{"formula": "LiNi7", "sg": "Fm-3m, no. 225", "xc": "AM05", "V/N [Å^3/atom]": 10.3}
{"formula": "ZrCo4Sn", "sg": "F-43m, no. 216", "xc": "LDA (VWN)", "mean density of states in a window of roughly ±0.2 eV centred on E_F [states/eV per atom]": 1.538, "spin polarization near E_F [%]": -46.53, "maximum site-projected spin moment [Bohr magnetons]": 0.827}